DFT results

r2SCAN+rVV10 predicts that the band of the Si-Si stretch of SiH3 bonded to Si (mixed with the motion of the slab's own bonds; Si-Si stretch of SiH2 bonded to two Si; one mode per cell) at the reacting site before the step Si2H5* → SiH* + SiH4(g) (at two bonded surface atoms (Si-Si2H5 and Si-H)) on otherwise hydrogen-terminated Si(110) surface (1.3 nm² cell) (remark: less sure, as it couples to atoms that were held) has a harmonic wavenumber of 410 cm-1.